| formula | symmetry | case | functional | result |
|---|---|---|---|---|
| rhombohedral DyMo6S8 | R-3, No. 148 | (01-12) slab, S termination above half a plane of S and Mo | r2SCAN | outer atoms move out from slab middle (S) 0.12 Å |
| orthorhombic NbAu | Cmme, No. 67 | (110) slab, half a plane of NbAu termination above NbAu | r2SCAN | outer atoms move out from slab middle (Nb) -0.39 Å; outer atoms move out from slab middle (Au) -0.07 Å |
| cubic TaMnFeAl | F-43m, No. 216 | (110) slab, TaMnFeAl termination above TaMnFeAl | r2SCAN | outer atoms move out from slab middle (Ta) -0.09 Å; outer atoms move out from slab middle (Mn) 0.08 Å; outer atoms move out from slab middle (Fe) -0.16 Å; outer atoms move out from slab middle (Al) -0.07 Å |
| Y3ScO6 | R-3 | (14-50) surface, ending in O over Y3O5 | r2SCAN | outer atoms move out from slab middle (O) -0.09 Å |
| orthorhombic Ba(OH)2·H2O | Pmc21, No. 26 | (110) slab, H (out of OH) termination above O (out of OH), OH and BaH | r2SCAN+rVV10 | outer atoms move out from slab middle (H) -0.12 Å |
| hexagonal lithium arsenide (Li3As) | P63/mmc, No. 194 | (0001) slab, Li termination above LiAs | r2SCAN | outer atoms move out from slab middle (Li) -0.11 Å |
| juangodoyite Na2Cu(CO3)2 | P21/c, No. 14 | (102) slab, NaO termination above O | r2SCAN | outer atoms move out from slab middle (O) -0.95 Å; outer atoms move out from slab middle (Na) 0.11 Å |
| tetragonal VPt8 | I4/mmm, No. 139 | (110) slab, 3 Pt termination above VPt2 | r2SCAN | outer atoms move out from slab middle (Pt) -0.06 Å |